Cs2OsCl6 (Fm-3m): theory against experiment

### Density
| source | value | notes |
|---|---|---|
| r2SCAN+rVV10 | 4.28 g/cm³ | calculated |
| r2SCAN | 4.087 g/cm³ | calculated |
| measured | 4.24 g/cm³ | cubic |

### Lattice constant a
| source | value | notes |
|---|---|---|
| r2SCAN | 10.28 Å | calculated |
| measured | 10.21 Å | - |
| measured | 10.23 Å | cubic |